Computed values

[PBEsol on HSE06 geometries] β-silicon nitride, complex of a H interstitial defect and a Ti-on-Si substitution, charge 0, spin 1/2, about Cs symmetry, nucleus: Si with 4 N at 1.73 to 1.74 Å, 4.64 Å from the atom with the most spin (remark: the isotropic part lacks core polarization): ²⁹Si isotropic hf coupling (Axx + Ayy + Azz)/3 = -12.4 MHz, ²⁹Si dipolar hyperfine coupling T (A∥ = a_iso + 2T) = -0.69 MHz
[HSE] diamond cubic Si [Fd-3m], vacancy of Si next to interstitial H, charge 0, spin 1/2, about Cs symmetry, nucleus: Si with 4 Si at 2.35 to 2.36 Å, 3.81 Å from the atom with the most spin, mean of 2 alike (remark: the isotropic part lacks core polarization): ²⁹Si isotropic hf coupling (Axx + Ayy + Azz)/3 = -29.3 MHz, ²⁹Si dipolar hyperfine coupling T (A∥ = a_iso + 2T) = -4.81 MHz
[PBEsol on HSE06 geometries] 4H-silicon carbide, antisite Si on the C sublattice, 4H polytype, charge +1, spin 1/2, on the quasi-cubic site of C, about C1 symmetry, nucleus: Si with 4 Si at 2.16 to 2.22 Å, part of the defect and with the most spin (remark: the isotropic part lacks core polarization): ²⁹Si isotropic hf coupling (Axx + Ayy + Azz)/3 = -15.0 MHz, ²⁹Si dipolar hyperfine coupling T (A∥ = a_iso + 2T) = -33.4 MHz
[r2SCAN on HSE06 geometries] alpha-quartz silica, Si-site vacancy, charge -3, spin 1/2, about C1 symmetry, nucleus: Si with 4 O at 1.61 to 1.64 Å, 1.61 Å from the atom with the most spin (remark: HSE06, which gave the structure, may spread the hole too far; the isotropic part lacks core polarization): ²⁹Si isotropic hf coupling (Axx + Ayy + Azz)/3 = 36.7 MHz, ²⁹Si dipolar hyperfine coupling T (A∥ = a_iso + 2T) = -1.74 MHz